DFT results

* tetragonal ScCoFeGe2 [I-4m2]: hybrid DFT (HSE06) (remark: doubtful: it includes the strain energy of another functional's geometry) enthalpy of formation -0.13 eV/atom